Calculated properties

zirconium germanate [I41/a], (001) facet, d_slab = 5.3 Å by HSE06@PBE → electron affinity (EA) 3.12 eV
Bi3SbSeTe5 [Cm], freestanding sheet, 2-layer stack by rVV10 (remark: doubtful) → electron affinity (EA) 4.94 eV
BiSbSe2I2 [P21/m], freestanding sheet, 2-layer stack by PBE+D3(BJ) → electron affinity (EA) 4.29 eV
indium monotelluride, freestanding sheet by HSE06+D3(BJ) → electron affinity (EA) 3.41 eV